Within DFT-r2SCAN, monoclinic Li₅TcO₆ (C2/m, No. 12) (at 300 K) is found to have a κL of 4.3 W/(m·K), a lattice thermal conductivity without isotope scattering of 4.3 W/(m·K), a lattice contribution to the thermal conductivity with 100 nm grains of 3.5 W/(m·K), a lattice thermal diffusivity αL of 1.2 mm²/s, a constant-volume volumetric heat capacity ρc_v of 3.63 MJ/(m³ K) and a specific-heat-weighted anharmonic phonon linewidth in percent of frequency of 4.9.